DFT results

When polar orthorhombic (space group No. 29) Hf<sub>0.5</sub>Zr<sub>0.5</sub>O<sub>2</sub> co-substituted with Y (3.12% of cation sites) and Gd (3.12% of cation sites) plus compensating O-site vacancies (1.56% of O sites) (unstressed, disorder represented by a single Hf<sub>15</sub>Zr<sub>15</sub>YGdO<sub>63</sub> quasirandom cell) is calculated with r2SCAN (remark: not checked against measurements), the Hill-averaged bulk modulus is 206 GPa and the G<sub>VRH</sub> is 102 GPa.